First-principles data

F/a-Al2O3 at 7.2 F atoms nm⁻², surface Al atom (bonded to 3 O and F, and to Cl of the adsorbate; 1.4 Å below the adsorbate-free surface's top heavy atom) beside intact adsorbed BCl3, at a coverage of 0.90/nm²; r2SCAN ΔSCF on r2SCAN+rVV10 geometries (remark: its lab check passed, but had no case like this; one small patch, and a learned potential made the glass; the surface is metastable, as it has a lower form; partly dissociated, with a bond stretched by over 18%; its calibration, in a metal, may not carry over; at best metastable, as a reacted form is lower; a bond of the surface opens); core-level Al 2p3/2 binding energy (from the vacuum level of the adsorbate-free surface, calibrated to one measured line): 81.63 eV